Calculated properties

PBEsol ΔSCF on HSE06 geometries gives an O atom (bonded to 1 H at 0.98 Å and 2 Al at 1.80 to 1.81 Å; bonded to the added H; 0.5 Å into the amorphous SiO2 from the interface) at interstitial H (charge +1; 1.5 Å into the amorphous SiO2 from the interface) in a stack of amorphous Al2O3/amorphous SiO2 heterostructure (remark: atoms' shifts narrowly missed their lab check; one small model of the interface; includes a wider rearrangement of the stack) a core-level O 1s binding-energy shift (relative to the same atom without the defect) of 1.75 eV and a final-state (screening) part of the O 1s shift (relative to the same atom without the defect) of 0.53 eV.
r2SCAN ΔSCF predicts that an O atom (neighbours In at 2.04 Å (which has 5 O), In at 2.15 Å (6 O), In at 2.31 Å (6 O)) in amorphous InGaO_x (In/Ga = 2/1) (pristine structure from quench run 3) (remark: not checked against measurements; a learned potential made the glass) has a core-level O 1s binding-energy shift (relative to its element's mean in the defect-free film) of -0.47 eV.
r2SCAN ΔSCF gives an O atom (of a hydroxyl; neighbours Zn at 1.99 Å (which has 4 O), Zn at 2.03 Å (4 O), Zn at 2.31 Å (5 O); H at 0.966 Å; 0.97 Å from the defect) at an O vacancy holding two H (charge +2; as one H on metal and a hydroxyl; the missing O was bonded to 4 Zn; nearest metals Zn at 1.9 Å, Zn at 1.9 Å, Zn at 2.3 Å, Zn at 2.9 Å and Zn at 3.1 Å) in amorphous Ga-Zn oxide (Ga:Zn = 1:5) (remark: a learned potential made the glass; without the cell's charged background, about 0.2 eV higher per unit of positive charge) a core-level O 1s binding-energy shift (relative to its element's mean in the defect-free film) of 1.36 eV.
LAK ΔSCF on r2SCAN geometries gives an O atom (of a hydroxyl; neighbours Ga at 1.92 Å (which has 4 O), Ga at 2.13 Å (5 O), In at 2.42 Å (6 O); H at 0.991 Å; 0.99 Å from the defect) at interstitial H (charge -1; as a hydroxyl; nearest metals Ga at 2.4 Å, Ga at 2.5 Å, Ga at 2.6 Å, Ga at 2.6 Å and In at 2.8 Å) in amorphous In-Ga oxide (In:Ga = 1:2) (remark: a learned potential made the glass; metals trap two of the electrons, and in HSE06 such forms are almost never as stable as charge +1; includes a lasting rearrangement of the glass; without the cell's charged background, about 0.2 eV higher per unit of positive charge) a core-level O 1s binding-energy shift (relative to its element's mean in the defect-free film) of 0.56 eV.
LAK ΔSCF on r2SCAN geometries gives an O atom (neighbours Ga at 1.84 Å (which has 4 O), Ga at 1.94 Å (3 O), Ga at 1.98 Å (3 O); 2.49 Å from the defect) at an O vacancy with one H 2.0 Å away (charge -1; as H on metal; the missing O was bonded to 3 Ga; the metals nearest to the vacant site are Ga at 1.2 Å, Ga at 1.5 Å, Ga at 2.9 Å, Ga at 3.3 Å and Ga at 3.5 Å) in amorphous GaZnO_x (Ga/Zn = 5/1) (remark: not checked against measurements; a learned potential made the glass; metals trap two of the electrons; includes a lasting rearrangement of the glass; without the cell's charged background, about 0.2 eV higher per unit of positive charge) a core-level O 1s binding-energy shift (relative to its element's mean in the defect-free film) of 0.11 eV.
HSE06 ΔSCF on r2SCAN geometries predicts that an O atom (neighbours Ga at 1.81 Å (which has 5 O), Zn at 1.87 Å (5 O), Zn at 2.01 Å (4 O); 3.03 Å from the defect) at an O vacancy holding one H (charge +1; as H on metal; the missing O was bonded to 3 Ga; nearest metals Ga at 1.8 Å, Ga at 1.8 Å, Ga at 3.3 Å, Ga at 3.4 Å and Ga at 3.4 Å) in a-InGaZnO (In:Ga:Zn = 1:3:2) (remark: not checked against measurements; a learned potential made the glass; without the cell's charged background, about 0.2 eV higher per unit of positive charge) has a core-level O 1s binding-energy shift (relative to its element's mean in the defect-free film) of -0.90 eV.
r2SCAN ΔSCF gives the (Ti_Zr + N_O) complex in monoclinic ZrO2 (charge +3, on the O site with 3 Zr at 2.05 to 2.16 Å, atom: O with 1 N at 1.46 Å, 1 Ti at 1.98 Å and 2 Zr at 2.43 to 2.75 Å, 1.5 Å from the defect) (remark: such values missed their lab check) a core-level O 1s binding-energy shift (relative to the same site in the perfect crystal) of 2.89 eV, a core-level O 1s binding-energy shift (relative to the mean over O's sites in the perfect crystal) of 2.67 eV, an initial-state part of the O 1s shift (relative to the same site in the perfect crystal) of 2.91 eV and a final-state (screening) part of the O 1s shift (relative to the same site in the perfect crystal) of -0.02 eV.
r2SCAN ΔSCF predicts that C on O's site next to Zr on Al's site in α-Al2O3 (space group R-3c) (charge +1, atom: O with 3 Al at 1.81 to 2.11 Å and 1 Zr at 1.98 Å, 2.0 Å from the defect) (remark: such values missed their lab check) has a core-level O 1s binding-energy shift (relative to the perfect crystal) of 0.20 eV, an initial-state part of the O 1s shift (relative to the perfect crystal) of 0.49 eV and a final-state (screening) part of the O 1s shift (relative to the perfect crystal) of -0.29 eV.
PBEsol ΔSCF on r2SCAN geometries predicts that N on O's site next to Sr on La's site in rhombohedral LaAlO3 (space group R-3c) (charge +2, atom: O with 1 N at 1.46 Å, 1 Al at 1.97 Å, 3 La at 2.60 to 3.10 Å and 1 Sr at 2.74 Å, 1.5 Å from the defect) (remark: such values missed their lab check) has a core-level O 1s binding-energy shift (relative to the perfect crystal) of 2.51 eV.
r2SCAN ΔSCF on HSE06 geometries gives an O atom (bonded to 1 O at 1.45 Å and 2 Hf at 2.21 to 2.24 Å; 2.8 Å from the defect's centre; 3.0 Å into the amorphous HfO2 from the interface) at interstitial O (charge +2; 1.8 Å into the amorphous HfO2 from the interface) in a stack of amorphous HfO2/amorphous SiO2 heterostructure (remark: atoms' shifts narrowly missed their lab check; one small model of the interface; includes a wider rearrangement of the stack; atoms move off their sites; a final state kept from drawing electrons into an empty level) a core-level O 1s binding-energy shift (relative to the same atom without the defect) of 3.66 eV.
LAK ΔSCF on r2SCAN geometries gives the O atom (of those within 4 Å) whose 1s level changes most at an O vacancy holding one H (charge +1) in amorphous Ga-Zn oxide (Ga:Zn = 1:1) (remark: not checked against measurements; a learned potential made the glass; without the cell's charged background, about 0.2 eV higher per unit of positive charge; some sites include a lasting rearrangement of the glass) a core-level O 1s binding-energy shift (relative to its element's mean in the defect-free film, mean over the 4 sites where it's bonded to 1 Ga and 2 Zn) of -0.12 eV.
HSE06 ΔSCF predicts that an O atom (bonded to 2 Zr at 2.08 to 2.41 Å and 2 Hf at 2.16 to 2.30 Å; 2.3 Å from the defect's centre; 5.2 Å into the orthorhombic Hf0.5Zr0.5O2 from the interface) at an O vacancy (charge +2; 4.5 Å into the orthorhombic Hf0.5Zr0.5O2 from the interface) in a stack of interface model of orthorhombic Hf0.5Zr0.5O2(100) on a-SiO2 (remark: atoms' shifts narrowly missed their lab check; one small model of the interface; the alloy is an ordered stand-in; includes a wider rearrangement of the stack) has a core-level O 1s binding-energy shift (relative to the mean line inside the orthorhombic Hf0.5Zr0.5O2 without the defect) of 0.88 eV.
PBEsol ΔSCF on HSE06 geometries gives an O atom (bonded to 2 Al at 1.74 to 1.76 Å and 1 Zn at 1.93 Å; bonded to the added Zn; 3.1 Å into the amorphous Al2O3 from the interface) at Zn on Al's site (charge -1; 2.1 Å into the amorphous Al2O3 from the interface) in a stack of amorphous Al2O3/amorphous InGaZn4O7 heterostructure (remark: atoms' shifts narrowly missed their lab check; one small model of the interface) a core-level O 1s binding-energy shift (relative to the mean line inside the amorphous Al2O3 without the defect) of -0.13 eV, an initial-state part of the O 1s shift (relative to the mean line inside the amorphous Al2O3 without the defect) of 0.00 eV and a final-state (screening) part of the O 1s shift (relative to the mean line inside the amorphous Al2O3 without the defect) of -0.13 eV.
HSE06 ΔSCF on r2SCAN+rVV10 geometries predicts that an O atom (in C12H21O2Ti; bonded to C and Ti; accepting an H bond from O; one of 2 alike) of the adsorbed product of the step O-H* + Ti(C5Me5)(OMe)3 → O-Ti(C5Me5)(OMe)2* + MeOH on hydroxylated anatase TiO2(001), with 4.7 terminal OH per nm² (coverage 0.78 per nm²) (remark: not checked against measurements; the real surface's full reconstruction is left out; the product may have lower forms) has a core-level O 1s binding-energy shift (relative to O bonded to C and Ti in gaseous Ti(C5Me5)(OMe)3) of 0.19 eV.
PBEsol ΔSCF on HSE06 geometries gives an O atom (bonded to 4 Ga at 1.85 to 2.17 Å; 5.0 Å from the defect's centre; 3.4 Å into the β-Ga2O3 from the interface) at an O vacancy (charge 0; 3.1 Å into the β-Ga2O3 from the interface) in a stack of non-crystalline Al2O3 on the (-201) plane of beta-phase Ga2O3 (remark: atoms' shifts narrowly missed their lab check; one small model of the interface; the glass has partly ordered) a core-level O 1s binding-energy shift (relative to the same atom without the defect) of 0.03 eV, an initial-state part of the O 1s shift (relative to the same atom without the defect) of 0.02 eV and a final-state (screening) part of the O 1s shift (relative to the same atom without the defect) of 0.01 eV.
HSE06 ΔSCF predicts that an O atom (bonded to 3 Al at 1.74 to 1.85 Å; 2.9 Å from the defect's centre; 1.3 Å into the amorphous Al2O3 from the interface at the N face (000-1) of Al0.25Ga0.75N) at an N dangling bond (backed by two Ga and one Al) with S in place of the N (charge 0; 0.6 Å into the Al0.25Ga0.75N from the interface at the N face (000-1) of Al0.25Ga0.75N) in a stack of Al2O3 on (0001) Al0.25Ga0.75N (remark: atoms' shifts narrowly missed their lab check; one small model of the interface; the glass has partly ordered) has a core-level O 1s binding-energy shift (relative to the mean line inside the amorphous Al2O3 without the defect) of 0.40 eV.
HSE06 ΔSCF on r2SCAN geometries predicts that an O atom (of a hydroxyl; neighbours Ga at 1.87 Å (which has 4 O), In at 2.19 Å (5 O); H at 0.999 Å; 1.0 Å from the defect) at interstitial H (charge +1; as a hydroxyl; nearest metals Ga at 2.4 Å, In at 2.6 Å, Ga at 2.7 Å, Ga at 2.9 Å and Ga at 3.0 Å) in amorphous InGaO_x (In/Ga = 1/5) (remark: a learned potential made the glass; without the cell's charged background, about 0.2 eV higher per unit of positive charge) has a core-level O 1s binding-energy shift (relative to its element's mean in the defect-free film) of 1.26 eV.
PBEsol ΔSCF on r2SCAN geometries gives an O atom (bonded to 1 Si at 1.58 Å and 1 Al at 1.74 Å with an angle of 142°; bonded to the added Al; 3.6 Å into the amorphous SiO2 from the electrode's outer plane) at Al on Si's site (3.0 Å into the amorphous SiO2 from the electrode's outer plane) in a stack of W(110)/amorphous SiO2/W(110) with an excess of 1.8 O atoms nm⁻² (remark: atoms' shifts narrowly missed their lab check; one small model of the interface; the stack has a lower, rebuilt form; includes a wider rearrangement of the stack; the shift's zero is unsure by a few tenths of an eV) a core-level O 1s binding-energy shift (relative to the mean line 3 to 5.5 Å from the metal in the amorphous SiO2 without the defect) of -1.04 eV, an initial-state part of the O 1s shift (relative to the mean line 3 to 5.5 Å from the metal in the amorphous SiO2 without the defect) of -0.86 eV and a final-state (screening) part of the O 1s shift (relative to the mean line 3 to 5.5 Å from the metal in the amorphous SiO2 without the defect) of -0.18 eV.
r2SCAN ΔSCF on HSE06 geometries predicts that an O atom (bonded to 1 Zn at 1.98 Å and 2 Hf at 2.02 to 2.04 Å; 2.2 Å from the defect's centre; 1.5 Å into the amorphous HfO2 from the interface) at an O vacancy with added NH (charge +2; 0.4 Å into the amorphous In3GaZn2O8 from the interface) in a stack of amorphous HfO2/amorphous In3GaZn2O8 heterostructure (remark: atoms' shifts narrowly missed their lab check; one small model of the interface; includes a wider rearrangement of the stack; the passivant doesn't stay bonded at the defect; a lower structure may be missing) has a core-level O 1s binding-energy shift (relative to the mean line inside the amorphous HfO2 without the defect) of -0.15 eV.
r2SCAN ΔSCF predicts that an O atom (neighbours In at 2.15 Å (which has 5 O), In at 2.19 Å (6 O), In at 2.19 Å (6 O), In at 2.38 Å (6 O); 3.39 Å from the defect) at an O vacancy holding one H (charge +1; as H on metal; the missing O was bonded to 2 In and 1 Zn; nearest metals Zn at 1.9 Å, In at 2.2 Å, In at 2.6 Å, Zn at 2.7 Å and In at 3.3 Å) in amorphous InZnO_x (In/Zn = 5/1) (remark: not checked against measurements; a learned potential made the glass; includes a lasting rearrangement of the glass; without the cell's charged background, about 0.2 eV higher per unit of positive charge) has a core-level O 1s binding-energy shift (relative to its element's mean in the defect-free film) of -0.21 eV.
LAK ΔSCF on r2SCAN geometries gives an O atom (neighbours Ga at 1.88 Å (which has 3 O), In at 2.05 Å (5 O), In at 2.18 Å (6 O); 2.96 Å from the defect) at an O vacancy (charge 0; the missing O was bonded to 1 In, 1 Ga and 1 Zn; nearest metals Ga at 1.4 Å, Zn at 1.6 Å, In at 2.1 Å, Zn at 3.3 Å and Zn at 3.4 Å) in a-InGaZnO (In:Ga:Zn = 5:1:3) (remark: not checked against measurements; a learned potential made the glass) a core-level O 1s binding-energy shift (relative to its element's mean in the defect-free film) of -0.28 eV.
HSE06 ΔSCF predicts that an O atom (bonded to 2 Si at 1.61 to 1.66 Å with an angle of 140°; 3.7 Å from the defect's centre; at the interface) at a Si dangling bond (backed by three Si, a centre of the Pb family) (charge -1; 1.2 Å into the Si from the interface) in a stack of (111)Si/SiO2 structure (model no. 2) (remark: atoms' shifts narrowly missed their lab check; one small model of the interface) has a core-level O 1s binding-energy shift (relative to the mean line inside the amorphous SiO2 without the defect) of -1.44 eV.
HSE06 ΔSCF predicts that an O atom (bonded to 3 Al at 1.77 to 1.84 Å; 3.1 Å from the defect's centre; 3.4 Å into the amorphous Al2O3 from the interface) at an O vacancy (charge 0; 1.2 Å into the amorphous Al2O3 from the interface) in a stack of amorphous Al2O3/amorphous InGa3Zn2O8 heterostructure (remark: atoms' shifts narrowly missed their lab check; one small model of the interface; includes a wider rearrangement of the stack; atoms move off their sites) has a core-level O 1s binding-energy shift (relative to the same atom without the defect) of 0.37 eV.
PBEsol ΔSCF on r2SCAN+rVV10 geometries predicts that an O atom (in OH; bonded to H, and to Hf of the surface; accepting an H bond from O) of reacted H2O (split into OH (on Hf) and H (on O)) on bare amorphous HfO2 (coverage 0.84 per nm²) (remark: not checked against measurements; one small patch, and a learned potential made the glass; other products may be lower) has a core-level O 1s binding-energy shift (relative to O bonded to 2 H in gaseous H2O) of -3.08 eV.
HSE06 ΔSCF on r2SCAN geometries gives an O atom (neighbours Zn at 1.96 Å (which has 4 O), Zn at 2.01 Å (4 O), Zn at 2.03 Å (4 O), In at 2.14 Å (5 O)) in amorphous InZnO_x (In/Zn = 1/3) (pristine structure from quench run 7) (remark: not checked against measurements; a learned potential made the glass) a core-level O 1s binding-energy shift (relative to its element's mean in the defect-free film) of 0.51 eV.
HSE06 ΔSCF on r2SCAN geometries gives Rh on Ti's site in tetragonal SrTiO3 (space group I4/mcm) (charge -1, atom: O with 1 Ti at 1.88 Å, 1 Rh at 2.00 Å and 4 Sr at 2.68 to 2.84 Å, 2.0 Å from the defect) (remark: such values missed their lab check) a core-level O 1s binding-energy shift (relative to the same site in the perfect crystal) of 0.19 eV and a core-level O 1s binding-energy shift (relative to the mean over O's sites in the perfect crystal) of 0.19 eV.
HSE06 ΔSCF predicts that an O atom (bonded to 1 Al at 1.86 Å and 2 Ge at 1.91 to 1.93 Å; 4.2 Å from the defect's centre; 0.6 Å into the amorphous Al2O3 from the interface) at a Ge dangling bond (backed by three Ge) with N in place of the Ge (charge -2; 1.2 Å into the Ge from the interface) in a stack of Al2O3 on (001) germanium (remark: atoms' shifts narrowly missed their lab check; one small model of the interface) has a core-level O 1s binding-energy shift (relative to the same atom without the defect) of -0.49 eV.
r2SCAN ΔSCF on HSE06 geometries gives an O atom (bonded to 2 Si at 1.64 to 1.65 Å with an angle of 139°; 2.3 Å from the defect's centre; 2.6 Å into the amorphous SiO2 from the interface at the Ga face (0001) of GaN) at an O vacancy (charge 0; 0.7 Å into the amorphous SiO2 from the interface at the Ga face (0001) of GaN) in a stack of SiO2 on the polar planes of GaN (remark: atoms' shifts narrowly missed their lab check; one small model of the interface) a core-level O 1s binding-energy shift (relative to the mean line inside the amorphous SiO2 without the defect) of -0.33 eV.
r2SCAN ΔSCF on HSE06 geometries gives an O atom (bonded to 1 H at 0.98 Å and 2 Hf at 2.11 to 2.18 Å; bonded to the added H; 5.2 Å into the amorphous HfO2 from the interface) at interstitial H (charge +1; 5.7 Å into the amorphous HfO2 from the interface) in a stack of amorphous HfO2/amorphous InGa3Zn2O8 heterostructure (remark: atoms' shifts narrowly missed their lab check; one small model of the interface; includes a wider rearrangement of the stack) a core-level O 1s binding-energy shift (relative to the same atom without the defect) of 1.69 eV.
HSE06 ΔSCF on r2SCAN geometries predicts that an O atom (neighbours In at 2.12 Å (which has 5 O), In at 2.16 Å (5 O), In at 2.27 Å (5 O), In at 2.34 Å (4 O); 3.14 Å from the defect) at an O vacancy with one H 2.3 Å away (charge -1; as H on metal; the missing O was bonded to 4 In; the metals nearest to the vacant site are Ga at 1.6 Å, In at 2.2 Å, In at 2.3 Å, In at 2.6 Å and In at 3.7 Å) in amorphous InGaO_x (In/Ga = 3/1) (remark: not checked against measurements; a learned potential made the glass; it may ionize in a larger cell; metals trap two of the electrons, and in HSE06 such forms are almost never as stable as charge +1; without the cell's charged background, about 0.2 eV higher per unit of positive charge) has a core-level O 1s binding-energy shift (relative to its element's mean in the defect-free film) of 0.08 eV.
PBEsol ΔSCF on r2SCAN+rVV10 geometries gives an O atom (in H3O2Si; bonded to H and O; accepting an H bond from O, donating an H bond to O) of the adsorbed product of the step O-SiH3* + H2O2 → O-SiH2(OOH)* + H2 (earlier: SiH3(NiPr2) binds at O-H and loses NiPr2 as HNiPr2) on (101) surface of α-cristobalite SiO2 with a single-silanol density of 4.9 nm⁻² (adsorbed at a surface density of 0.61 × 10¹⁴ per cm²) (remark: not checked against measurements; the product may have lower forms; less sure, as electrons probably drifted into a level that the hole pulls down) a core-level O 1s binding-energy shift (relative to O bonded to H and O in gaseous H2O2) of -1.47 eV.
r2SCAN ΔSCF on HSE06+D3(BJ) geometries predicts that an O atom (bonded to 2 Hf at 1.97 to 1.98 Å with an angle of 106°; 3.4 Å from the defect's centre; 1.9 Å into the amorphous HfO2 from the interface) at an O vacancy with added F (charge +1; 0.5 Å into the amorphous HfO2 from the interface) in a stack of non-crystalline HfO2 on top of a single WSe2 monolayer (remark: atoms' shifts narrowly missed their lab check; one small model of the interface; includes a wider rearrangement of the stack; atoms move off their sites) has a core-level O 1s binding-energy shift (relative to the mean line inside the amorphous HfO2 without the defect) of -0.80 eV.